With HISS, we obtain for MnFe2Co4Pt2 [P3m1] (remark: doubtful: the cells may be in different spin or electronic states, so their differences needn't come from the stated change) a net magnetic moment μ of 2.0 μ_B/atom.